Calculated properties

We ran r2SCAN on an O atom (bonded to 1 In and 2 Ga; 2.59 Å from the defect) at an O vacancy holding one H (charge -1; as H on metal; the missing O was bonded to 1 In and 2 Ga; nearest metals Ga at 1.4 Å, In at 1.9 Å, Ga at 2.1 Å, In at 3.4 Å and Ga at 3.5 Å) in amorphous oxide with a metal composition of In:Ga:Zn = 1:4:1 (remark: not checked against measurements; a learned potential made the glass; metals trap two of the electrons, and in HSE06 such forms are almost never as stable as charge +1; without the cell's charged background, about 0.2 eV higher per unit of positive charge; with the core hole its sign may differ) and found that its O 1s BE shift (initial state only) vs. mean O BE of the defect-free film is -0.16 eV and its defect-induced initial-state shift in the O 1s binding energy of the same atom is -0.39 eV.

When Ti_i in beta-silicon nitride (net spin 1 μB at charge -1 and 0 μB at charge -2) is calculated with r2SCAN (remark: one charge is never the lowest (negative U); this method missed its lab check), the (-1/-2) charge transition level above the VBM is 4.01 eV and the (-1/-2) charge transition level below the CBM is 0.98 eV.

We ran RPBE//rev-vdW-DF2 on pentane-2,4-dionate on the Ru(10-11) surface (0.93 nm² cell, acac: acetylacetonate) (remark: not checked against measurements) and found that its adsorbate formation energy, averaged over all adsorbates at 1.1/nm², with respect to CH4(g), H2O(g) and H2(g) is 5.75 eV, its adsorbate formation energy, averaged over all adsorbates at 2.2/nm², with respect to CH4(g), H2O(g) and H2(g) is 6.06 eV, its adsorbate formation energy, averaged over all adsorbates at 3.2/nm², with respect to CH4(g), H2O(g) and H2(g) is 6.47 eV and its adsorbate formation energy, averaged over all adsorbates at 4.3/nm², with respect to CH4(g), H2O(g) and H2(g) is 7.36 eV.

We ran r2SCAN on an In atom (bonded to 5 O and 1 H; to 6 O without the defect; 2.32 Å from the defect) at an O vacancy holding two H (charge +2; as one H on metal and a hydroxyl; the missing O was bonded to 4 In; nearest metals In at 2.0 Å, In at 2.2 Å, In at 2.3 Å, In at 2.5 Å and Ga at 3.5 Å) in amorphous oxide with a metal composition of In:Ga:Zn = 3:1:2 (remark: not checked against measurements; a learned potential made the glass; includes a lasting rearrangement of the glass; without the cell's charged background, about 0.2 eV higher per unit of positive charge; with the core hole its sign may differ) and found that its In 1s BE shift (initial state only) vs. mean In BE of the defect-free film is 0.70 eV and its defect-induced initial-state shift in the In 1s binding energy of the same atom is 0.37 eV.